We ran r2SCAN (VASP, on a learned potential's structure, cutoff ev: 450, mesh ang: 32, semicore: True) on a (10-12) Ru GB with O solute in interstitial void 1 and found that its grain boundary segregation energy per defect is -2.05 eV.
We ran r2SCAN meta-GGA on a Σ27(115) Cu GB with C_i in cavity 1 and C_Cu at the large-volume site and found that its excess volume is 1.18 Å and its RA is 0.762 fΩ m².
When the S hop across Si-O-Si unit no. 28 (140°), along Si(IV)-O-Si(IV), in SiO<sub>2</sub> glass (model A) is calculated with PET-MAD (a learned potential), the migration barrier E<sub>m</sub> is 0.69 eV.
When C in a void of the film (site 3, with 1 Ti and 3 Si as neighbours) at a contact of amorphous Ti0.50Si0.50 on Si, sample 1 is calculated with HSE06 (our DFT code, unrelaxed, k points: 2), the segregation energy with respect to a bulk site is -0.23 eV and the electron SBH shift is 0.087 eV.
When oxygen on two atomic layers of palladium supported on the (111) face of platinum is calculated with r2SCAN (VASP, free layers: 2, k points: 12, layers: 6), the E<sub>ad</sub> of O at 1/4 ML coverage is -1.56 eV.
We ran LDA (CP2K, unrelaxed, basis: double-ζ polarised, grid ry: 600, mesh ang: 28, reach ang: 12, transmission mesh ang: 130) on a (10-15) grain boundary in Ru, second form and found that its RA is 0.652 fΩ m².
When the Cl-doped Ir Σ5(310) grain boundary (substitution at the loose site) is calculated with r2SCAN (VASP, on a learned potential's structure, cutoff ev: 450, mesh ang: 32), the grain boundary segregation energy per defect is -2.67 eV.
We ran r2SCAN (VASP, free layers: 2, k points: 12, layers: 4) on the O-covered Os–Pt–Os(0001) surface under a strain of +3% and found that its E<sub>ad</sub> of O at 1/4 ML coverage is -3.28 eV and its ΔΦ at 1/4 ML is -0.23 eV.